DFT results

[TASK] V_Ga near the interface of Si3N4 on polar Al0.25Ga0.75N surfaces, Al0.25Ga0.75N side of interface 1 (metal face (0001), against Si3N4), 3.2 Å deep, coordinated by 4 N (remark: one site in one model; shallow levels aren't counted; the defect moves or rebonds away from this site; a broken-symmetry spin state): stable charge with the Fermi level at the VBM of Al0.25Ga0.75N = 3 e, stable charge with the Fermi level at the CBM of Al0.25Ga0.75N = -3 e